Calculations on Cu2MgSe2 (P-3m1) with HSEsol yield a computed band gap of 1.56 eV.

In the lab, ZrNI (FeOCl type, Pmmn) shows a density of 5.31 g/cm³ (X-ray density, X-ray powder diffraction). Calculations on monoclinic ZrNI (P21/m) with DFT-LDA yield a density of 5.69 g/cm³.

Calculations on tetragonal K3AgI4 (P-421c) with hybrid DFT (HSE06) yield a computed least direct gap of 4.18 eV.

Calculations on MnV2O6 (C2/m) with PBE+U (remark: the magnetic order is undecided) yield a magnetic moment of 0.56 μB/atom.

With DFT (r2SCAN), we obtain for scheelite-type LiBiF4 a density of 6.23 g/cm³, an energy above competing phases of -1 meV/atom and a cohesive energy of 4.01 eV/atom.

With r2SCAN+rVV10, we obtain for hexagonal LiRaAs (P63/mmc) a density of 5.88 g/cm³, an energy above competing phases of -38 meV/atom and a cohesive energy of 3.20 eV/atom.

Calculations on cubic BeSnF6 (Fm-3m) with r2SCAN+rVV10 yield a formation energy of -2.91 eV/atom.

With DFT (r2SCAN), we obtain for trigonal CuScTe2 (P3m1) a magnetic moment of 0.00 μB/atom.

Calculations on monoclinic Cu2O(SeO3) (C2/m) with r2SCAN+rVV10 yield a formation energy of -0.74 eV/atom.

With DFT (r2SCAN), we obtain for triclinic LiNb3Br4 (P-1) a bulk modulus of 34 GPa.

With DFT (r2SCAN), we obtain for tetragonal TbPt4Cd3 (I4/mmm) a density of 14.79 g/cm³, an energy above competing phases of 93 meV/atom and a states at Fermi level of 0.36 per eV per atom.

Calculations on monoclinic FeVF8 (C2/m) with r2SCAN+U yield a density of 2.84 g/cm³ and an energy above competing phases of 7 meV/atom.

With DFT (PBE), we obtain for hexagonal Gd2RuAl3 (P63/mmc) (remark: metallic, and in good metals electrons carry most of the heat) a Debye mean of the sound speeds of 3.17 km/s, a highest sound speed in any direction of 5.26 km/s, a lowest sound speed in any direction of 2.62 km/s, an acoustic impedance of a polycrystal of 34.5 MRayl and a least lattice thermal conductivity at 300 K by Cahill's model of 0.75 W/(m K).

Calculations on monoclinic Cd2V2O7 (C2/m) with r2SCAN+rVV10 yield a bulk modulus of 96 GPa.

Calculations on hexagonal Ba3CrSbO3 (P63/m) (double counting: following, kelvin: 600) with PBEsol+DMFT at 600 K yield a magnetic ions' share of the states at the poorer edge of the gap by DMFT, taken as 0 if there is no gap or a wide band sets it of 9 %.

Calculations on monoclinic InThNSe2 (P21/m) with an optimally tuned hybrid (PBE-based, with a spin-orbit correction) yield a computed excess of the least direct gap over the band gap, by the optimally tuned hybrid of 0.00 eV.